formula	system	method	remark	result
low-cristobalite SiO<sub>2</sub>(101) with 4.9 single silanol groups per square nanometre	reaction O-Hf(NEt2)3* + H2S → O-Hf(NEt2)2(SH)* + HNEt2 (co-reactant's ligand exchange; following O-H* + Hf(NEt2)4 → O-Hf(NEt2)3* + HNEt2; the grafted Hf is bonded to one O and one OH of the surface), in-plane supercell area 1.63 nm²	rev-vdW-DF2//r2SCAN+rVV10	r2SCAN+rVV10 missed its lab check on barriers; a higher saddle may lie on the way; a lower path may exist	transition-state energy relative to the adsorbed state 0.86 eV; saddle-point energy relative to the separated reactants 0.43 eV; energy barrier of the reverse surface reaction, from adsorbed products 1.01 eV
otherwise H-covered Si(110)	reaction Si3H8(g) → Si2H5* + SiH3* (dissociative adsorption) at two bonded surface atoms (bare Si and bare Si), 1.25 nm² cell	rev-vdW-DF2//r2SCAN+rVV10	r2SCAN+rVV10 missed its lab check on barriers; a lower path may exist	transition-state energy relative to the adsorbed state 0.44 eV; saddle-point energy relative to the separated reactants -0.16 eV; reverse activation energy 2.19 eV; max(E<sub>j</sub> − E<sub>i</sub>) over all states i and later states j of the reaction path 0.44 eV